DFT results

Calculations on a Si•(Si₂Ge) dangling bond near the SiO2/Si0.5Ge0.5(001) interface with the Si0.5Ge0.5 held to the Si in-plane lattice (0.8 Å into the Si0.5Ge0.5 from interface 2, total charge 0, reaction: Si• + NH3 → Si-NH2 + H) with HISS + transition-state theory with a kT/h prefactor (remark: one path at one site in one model; the bonds that change differ from those named; the released atom ends up bonded, not free; not checked against measurements) yield a base-10 logarithm of the zero-point-corrected forward rate in s⁻¹ at 125 °C of -7.7, a base-10 logarithm of the zero-point-corrected forward rate in s⁻¹ at 400 °C of 1.0, a log10 of the ZPE-corrected reverse rate constant in s⁻¹ at 125 °C of 0.2 and a log10 of the ZPE-corrected reverse rate constant in s⁻¹ at 400 °C of 5.7.
Calculations on a Ge dangling bond back-bonded to three Ge atoms near the GeO2/Ge(001) interface (0.9 Å into the Ge from interface 1, total charge 0, reaction: Ge-H + NH3 → Ge-NH2 + H2) with RPBE + transition-state theory with a kT/h prefactor (remark: one path at one site in one model; a route with other bond changes is lower; an end point may not be fully relaxed; not checked against measurements) yield a base-10 logarithm of the zero-point-corrected forward rate in s⁻¹ at 125 °C of -7.1, a base-10 logarithm of the zero-point-corrected forward rate in s⁻¹ at 400 °C of 1.3, a log10 of the ZPE-corrected reverse rate constant in s⁻¹ at 125 °C of -7.7 and a log10 of the ZPE-corrected reverse rate constant in s⁻¹ at 400 °C of 1.0.
With HSE06 + transition-state theory with a kT/h prefactor, we obtain for a dangling bond on an As atom bonded to three Ga, near the HfO2–GaAs(110) interface (1.2 Å into the GaAs from interface 2, the lower (110) face of GaAs against HfO2, total charge 0, reaction: As• + NH3 → As-NH2 + H) (remark: one path at one site in one model; the released atom ends up bonded, not free; not checked against measurements) a base-10 logarithm of the zero-point-corrected forward rate in s⁻¹ at 125 °C of -13.9, a base-10 logarithm of the zero-point-corrected forward rate in s⁻¹ at 400 °C of -2.7, a log10 of the ZPE-corrected reverse rate constant in s⁻¹ at 125 °C of 8.8 and a log10 of the ZPE-corrected reverse rate constant in s⁻¹ at 400 °C of 10.7.
With HISS + transition-state theory with a kT/h prefactor, we obtain for a regular O atom near the interface of SiO2 on 4H-SiC(1-100) (1.2 Å into the amorphous SiO2 from interface 2, total charge +1, reaction: H in a bond of the channel → H on the interface's O) (remark: one path at one site in one model; the bonds that change differ from those named; not checked against measurements) a base-10 logarithm of the zero-point-corrected forward rate in s⁻¹ at 125 °C of 2.3, a base-10 logarithm of the zero-point-corrected forward rate in s⁻¹ at 400 °C of 6.9, a log10 of the ZPE-corrected reverse rate constant in s⁻¹ at 125 °C of -12.7 and a log10 of the ZPE-corrected reverse rate constant in s⁻¹ at 400 °C of -2.0.
Calculations on a Si dangling bond (backed by two O and one Si) near the interface of SiO2 on Si0.75Ge0.25(110) strained to Si (1.4 Å into the amorphous SiO2 from interface 1, total charge 0, reaction: Si-Cl + H2O → Si-OH + HCl) with HISS + transition-state theory with a kT/h prefactor (remark: one path at one site in one model; a higher saddle may be missing; not checked against measurements) yield a base-10 logarithm of the zero-point-corrected forward rate in s⁻¹ at 125 °C of -1.6, a base-10 logarithm of the zero-point-corrected forward rate in s⁻¹ at 400 °C of 4.5, a log10 of the ZPE-corrected reverse rate constant in s⁻¹ at 125 °C of -3.1 and a log10 of the ZPE-corrected reverse rate constant in s⁻¹ at 400 °C of 3.7.
Calculations on a regular Si-Si bond near the interface of SiO2 on relaxed Si0.25Ge0.75(001) (0.7 Å into the Si0.25Ge0.75 from interface 2, total charge 0, reaction: Si-Si + H2O → Si-OH + H-Si) with RPBE + transition-state theory with a kT/h prefactor (remark: one path at one site in one model; the bonds that change differ from those named; the reactants have a lower arrangement; not checked against measurements) yield a base-10 logarithm of the zero-point-corrected forward rate in s⁻¹ at 125 °C of -6.0 and a base-10 logarithm of the zero-point-corrected forward rate in s⁻¹ at 400 °C of 2.0.
Calculations on an As dangling bond (backed by two Ga and one As) near the interface of Al2O3 on As-terminated GaAs(001) (1.6 Å into the GaAs from interface 2, the lower As-terminated (001) face of GaAs against Al2O3, total charge 0, reaction: As-H → H in one of that atom's back bonds) with r²SCAN + transition-state theory with a kT/h prefactor (remark: one path at one site in one model; the bonds that change differ from those named; the reactants have a lower arrangement; not checked against measurements) yield a base-10 logarithm of the zero-point-corrected forward rate in s⁻¹ at 125 °C of 7.7 and a base-10 logarithm of the zero-point-corrected forward rate in s⁻¹ at 400 °C of 10.0.
Calculations on three-coordinated Si bonded to one Ge, one O and one Si near the interface of HfO2/SiO2 on Si0.5Ge0.5(001) biaxially strained to Si (0.4 Å into the Si0.5Ge0.5 from interface 4, the lower (001) face of Si0.5Ge0.5 against SiO2, total charge 0, reaction: Si• + H2O → Si-OH + H) with r²SCAN+rVV10 + transition-state theory with a kT/h prefactor (remark: one path at one site in one model; the released atom ends up bonded, not free; more than one step, with one saddle converged; not checked against measurements) yield a base-10 logarithm of the zero-point-corrected forward rate in s⁻¹ at 125 °C of -1.9, a base-10 logarithm of the zero-point-corrected forward rate in s⁻¹ at 400 °C of 4.4, a log10 of the ZPE-corrected reverse rate constant in s⁻¹ at 125 °C of -5.6 and a log10 of the ZPE-corrected reverse rate constant in s⁻¹ at 400 °C of 2.2.
Calculations on a C dangling bond (backed by three C) near the interface of SiO2 on diamond(111) (0.7 Å into the diamond from interface 1, total charge 0, reaction: C• + H2O → C-OH + H) with RPBE + transition-state theory with a kT/h prefactor (remark: one path at one site in one model; an end point may not be fully relaxed; not checked against measurements) yield a base-10 logarithm of the zero-point-corrected forward rate in s⁻¹ at 125 °C of -26.8, a base-10 logarithm of the zero-point-corrected forward rate in s⁻¹ at 400 °C of -10.4, a log10 of the ZPE-corrected reverse rate constant in s⁻¹ at 125 °C of 5.5 and a log10 of the ZPE-corrected reverse rate constant in s⁻¹ at 400 °C of 8.7.
Calculations on an O vacancy near the interface of amorphous Al2O3 on SnO(001) (6.0 Å into the amorphous Al2O3 from interface 1, total charge +1, reaction: H in the O vacancy → the vacancy + H on a nearby anion) with HISS + transition-state theory with a kT/h prefactor (remark: one path at one site in one model; not checked against measurements) yield a base-10 logarithm of the zero-point-corrected forward rate in s⁻¹ at 125 °C of -22.8, a base-10 logarithm of the zero-point-corrected forward rate in s⁻¹ at 400 °C of -8.0, a log10 of the ZPE-corrected reverse rate constant in s⁻¹ at 125 °C of 10.3 and a log10 of the ZPE-corrected reverse rate constant in s⁻¹ at 400 °C of 11.6.
Calculations on an Si2N• center near the Si3N4/Si(001) interface (3.0 Å into the amorphous Si3N4 from interface 1, total charge 0, reaction: N-H + H′2 → N-H′ + HH′) with RPBE + transition-state theory with a kT/h prefactor (remark: one path at one site in one model; not checked against measurements) yield a base-10 logarithm of the zero-point-corrected forward rate in s⁻¹ at 125 °C of -12.3 and a base-10 logarithm of the zero-point-corrected forward rate in s⁻¹ at 400 °C of -1.8.
With HSE06 + transition-state theory with a kT/h prefactor, we obtain for a regular O atom near the interface of amorphous SiO2 on β-Ga2O3(-201) (1.4 Å into the amorphous SiO2 from interface 1, total charge +1, reaction: among the atoms of O-H, a step that breaks Ga-O and O-H and forms O-H) (remark: one path at one site in one model; a more direct path may be much lower; not checked against measurements) a base-10 logarithm of the zero-point-corrected forward rate in s⁻¹ at 125 °C of 6.6 and a base-10 logarithm of the zero-point-corrected forward rate in s⁻¹ at 400 °C of 9.4.
With r²SCAN + transition-state theory with a kT/h prefactor, we obtain for an N vacancy near the pseudomorphic Al0.25Ga0.75N/GaN(0001) interface (3.5 Å into the Al0.25Ga0.75N from interface 1, the Ga face, (0001), of GaN against Al0.25Ga0.75N, total charge +2, reaction: H in the N vacancy → the vacancy + H on a nearby anion) (remark: one path at one site in one model; not checked against measurements) a base-10 logarithm of the zero-point-corrected forward rate in s⁻¹ at 125 °C of -14.6, a base-10 logarithm of the zero-point-corrected forward rate in s⁻¹ at 400 °C of -3.1, a log10 of the ZPE-corrected reverse rate constant in s⁻¹ at 125 °C of 5.7 and a log10 of the ZPE-corrected reverse rate constant in s⁻¹ at 400 °C of 8.9.
Calculations on V_O defect in the interface region of HfSiO4 on Si(001) (0.4 Å into the amorphous HfSiO4 from interface 1, the upper (001) face of Si against HfSiO4, total charge 0, reaction: the O vacancy + H2 → 2 H on its cations) with r²SCAN + transition-state theory with a kT/h prefactor (remark: one path at one site in one model; not checked against measurements) yield a base-10 logarithm of the zero-point-corrected forward rate in s⁻¹ at 125 °C of 4.0, a base-10 logarithm of the zero-point-corrected forward rate in s⁻¹ at 400 °C of 7.9, a log10 of the ZPE-corrected reverse rate constant in s⁻¹ at 125 °C of 1.1 and a log10 of the ZPE-corrected reverse rate constant in s⁻¹ at 400 °C of 6.2.
Calculations on Al2O3/GaN(0001) interface with a nearby oxygen vacancy (2.9 Å into the amorphous Al2O3 from interface 2, the N face, (000-1), of GaN against Al2O3, total charge +1, reaction: H in the O vacancy → the vacancy + H on a nearby anion) with HSE06 + transition-state theory with a kT/h prefactor (remark: one path at one site in one model; not checked against measurements) yield a base-10 logarithm of the zero-point-corrected forward rate in s⁻¹ at 125 °C of -15.5 and a base-10 logarithm of the zero-point-corrected forward rate in s⁻¹ at 400 °C of -3.7.
With r²SCAN+rVV10 + transition-state theory with a kT/h prefactor, we obtain for an unbroken Al-O bond near the interface between amorphous Al2O3 and a single MoS2 layer (2.1 Å into the amorphous Al2O3 from interface 1, total charge 0, reaction: Al-O + H2 → Al-H + H-O) (remark: one path at one site in one model; may include a change elsewhere in the stack; not checked against measurements) a base-10 logarithm of the zero-point-corrected forward rate in s⁻¹ at 125 °C of -9.9 and a base-10 logarithm of the zero-point-corrected forward rate in s⁻¹ at 400 °C of -0.3.
Calculations on an O vacancy in the interfacial region of orthorhombic Hf0.5Zr0.5O2(100) on amorphous SiO2 (1.8 Å into the amorphous SiO2 from interface 1, total charge 0, reaction: Si-Si + HF → Si-F + H-Si) with r²SCAN+rVV10 + transition-state theory with a kT/h prefactor (remark: one path at one site in one model; an end point may not be fully relaxed; may include a change elsewhere in the stack; not checked against measurements) yield a base-10 logarithm of the zero-point-corrected forward rate in s⁻¹ at 125 °C of -6.7 and a base-10 logarithm of the zero-point-corrected forward rate in s⁻¹ at 400 °C of 1.6.
Calculations on a regular As-As bond near the Al2O3/As-terminated In0.5Ga0.5As(001) interface (1.2 Å into the In0.5Ga0.5As from interface 1, the upper As-terminated (001) face of In0.5Ga0.5As against Al2O3, total charge 0, reaction: among the atoms of As-As + NH3, a step that breaks As-Al, O-Al and N-H and forms As-H) with HISS + transition-state theory with a kT/h prefactor (remark: one path at one site in one model; a more direct path may be much lower; the reactants have a lower arrangement; not checked against measurements) yield a base-10 logarithm of the zero-point-corrected forward rate in s⁻¹ at 125 °C of -0.8 and a base-10 logarithm of the zero-point-corrected forward rate in s⁻¹ at 400 °C of 5.0.
Calculations on a regular Al-O bond adjacent to the Al2O3/4H-SiC(0001) interface (1.3 Å into the amorphous Al2O3 from interface 1, the Si face, (0001), of 4H-SiC against Al2O3, total charge 0, reaction: among the atoms of Al-O + HF, a step that breaks O-H and forms O-H) with RPBE + transition-state theory with a kT/h prefactor (remark: one path at one site in one model; a more direct path may be much lower; not checked against measurements) yield a base-10 logarithm of the zero-point-corrected forward rate in s⁻¹ at 125 °C of 0.4, a base-10 logarithm of the zero-point-corrected forward rate in s⁻¹ at 400 °C of 5.7, a log10 of the ZPE-corrected reverse rate constant in s⁻¹ at 125 °C of 5.0 and a log10 of the ZPE-corrected reverse rate constant in s⁻¹ at 400 °C of 8.5.
Calculations on near-interface oxygen vacancy in a-HfO2/a-SiO2 (0.6 Å into the amorphous HfO2 from interface 2, total charge 0, reaction: the O vacancy + H2 → 2 H on its cations) with HISS + transition-state theory with a kT/h prefactor (remark: one path at one site in one model; not checked against measurements) yield a base-10 logarithm of the zero-point-corrected forward rate in s⁻¹ at 125 °C of 6.0, a base-10 logarithm of the zero-point-corrected forward rate in s⁻¹ at 400 °C of 9.0, a log10 of the ZPE-corrected reverse rate constant in s⁻¹ at 125 °C of -17.7 and a log10 of the ZPE-corrected reverse rate constant in s⁻¹ at 400 °C of -5.0.
With HSE06 + transition-state theory with a kT/h prefactor, we obtain for an O vacancy near the interface of amorphous SiO2 on rutile SnO2(101) (1.9 Å into the rutile SnO2 from interface 1, total charge +1, reaction: H in the O vacancy → the vacancy + H on a nearby anion) (remark: one path at one site in one model; a route with other bond changes is lower; not checked against measurements) a base-10 logarithm of the zero-point-corrected forward rate in s⁻¹ at 125 °C of -12.7, a base-10 logarithm of the zero-point-corrected forward rate in s⁻¹ at 400 °C of -2.0, a log10 of the ZPE-corrected reverse rate constant in s⁻¹ at 125 °C of -14.4 and a log10 of the ZPE-corrected reverse rate constant in s⁻¹ at 400 °C of -3.0.
With r²SCAN + transition-state theory with a kT/h prefactor, we obtain for an O3≡Si• dangling bond near the SiO2/Si(001) interface (3.1 Å into the amorphous SiO2 from interface 1, total charge 0, reaction: Si-F + H2O → Si-OH + HF) (remark: one path at one site in one model; not checked against measurements) a base-10 logarithm of the zero-point-corrected forward rate in s⁻¹ at 125 °C of -3.7, a base-10 logarithm of the zero-point-corrected forward rate in s⁻¹ at 400 °C of 3.3, a log10 of the ZPE-corrected reverse rate constant in s⁻¹ at 125 °C of 1.2 and a log10 of the ZPE-corrected reverse rate constant in s⁻¹ at 400 °C of 6.2.
Calculations on a near-interface Si dangling bond (two O and one Ge back-bonds) at SiO2/Ge(001) (1.1 Å into the amorphous SiO2 from interface 2, total charge 0, reaction: Si• + H2 → Si-H + H) with LC-ωPBE + transition-state theory with a kT/h prefactor (remark: one path at one site in one model; the dangling bond's spin starts on another atom; the bonds that change differ from those named; the released atom ends up bonded, not free; the same calculation in HSE06 missed its lab check) yield a base-10 logarithm of the zero-point-corrected forward rate in s⁻¹ at 125 °C of -2.5, a base-10 logarithm of the zero-point-corrected forward rate in s⁻¹ at 400 °C of 4.0, a log10 of the ZPE-corrected reverse rate constant in s⁻¹ at 125 °C of -2.9 and a log10 of the ZPE-corrected reverse rate constant in s⁻¹ at 400 °C of 3.8.
With HISS + transition-state theory with a kT/h prefactor, we obtain for a regular Zn–O bond near the a-Al2O3/ZnO(11-20) interface (0.1 Å into the ZnO from interface 1, total charge 0, reaction: Zn-O + H2 → Zn-H + H-O) (remark: one path at one site in one model; the reactants have a lower arrangement; not checked against measurements) a base-10 logarithm of the zero-point-corrected forward rate in s⁻¹ at 125 °C of 10.6 and a base-10 logarithm of the zero-point-corrected forward rate in s⁻¹ at 400 °C of 11.7.
With HSE06 + transition-state theory with a kT/h prefactor, we obtain for a dangling bond on an N atom bonded to three Ga, near the Al2O3–Al0.25Ga0.75N(0001) interface (1.0 Å into the Al0.25Ga0.75N from interface 2, the N face, (000-1), of Al0.25Ga0.75N against Al2O3, total charge 0, reaction: N-H → bare N + H on a nearby anion) (remark: one path at one site in one model; not checked against measurements) a base-10 logarithm of the zero-point-corrected forward rate in s⁻¹ at 125 °C of -7.4 and a base-10 logarithm of the zero-point-corrected forward rate in s⁻¹ at 400 °C of 1.1.
With r²SCAN + transition-state theory with a kT/h prefactor, we obtain for an O vacancy in the interfacial region of orthorhombic HfO2(100) on amorphous Al2O3 (0.0 Å into the amorphous Al2O3 from interface 1, total charge +1, reaction: H in the O vacancy → the vacancy + H on a nearby anion) (remark: one path at one site in one model; not checked against measurements) a base-10 logarithm of the zero-point-corrected forward rate in s⁻¹ at 125 °C of -20.4 and a base-10 logarithm of the zero-point-corrected forward rate in s⁻¹ at 400 °C of -6.5.
With r²SCAN + transition-state theory with a kT/h prefactor, we obtain for an N-Ga3 dangling bond near the polar GaN/SiO2 interfaces (0.8 Å into the GaN from interface 2, the N face, (000-1), of GaN against SiO2, total charge 0, reaction: N-H + H′2 → N-H′ + HH′) (remark: one path at one site in one model; not checked against measurements) a base-10 logarithm of the zero-point-corrected forward rate in s⁻¹ at 125 °C of -13.7, a base-10 logarithm of the zero-point-corrected forward rate in s⁻¹ at 400 °C of -2.6, a log10 of the ZPE-corrected reverse rate constant in s⁻¹ at 125 °C of -13.6 and a log10 of the ZPE-corrected reverse rate constant in s⁻¹ at 400 °C of -2.6.
Calculations on regular Si-O bond near the a-Y2O3/a-SiO2 interface (0.7 Å into the amorphous SiO2 from interface 1, total charge 0, reaction: Si-O + H2 → Si-H + H-O) with RPBE + transition-state theory with a kT/h prefactor (remark: one path at one site in one model; may include a change elsewhere in the stack; not checked against measurements) yield a base-10 logarithm of the zero-point-corrected forward rate in s⁻¹ at 125 °C of -3.3, a base-10 logarithm of the zero-point-corrected forward rate in s⁻¹ at 400 °C of 3.6, a log10 of the ZPE-corrected reverse rate constant in s⁻¹ at 125 °C of -1.7 and a log10 of the ZPE-corrected reverse rate constant in s⁻¹ at 400 °C of 4.5.